HSE06 on r2SCAN geometries gives a Ga atom (neighbours O at 1.81, 1.83 and 1.84 Å; H at 1.62 Å; nearest metal Zn at 3.03 Å; 1.62 Å from the defect) at an O vacancy holding one H (charge +1; as H on metal; the missing O was bonded to 1 In, 1 Ga and 2 Zn; nearest metals Ga at 1.9 Å, Zn at 2.0 Å, In at 2.1 Å, Zn at 2.6 Å and Ga at 3.5 Å) in amorphous InGaZnO4 (cooled at 270 K/ps) (remark: such values missed their lab check; a learned potential made the glass) a nuclear quadrupole coupling constant C_Q of ⁷¹Ga of -7.7 MHz and an asymmetry ηQ of the quadrupole coupling tensor of 0.76.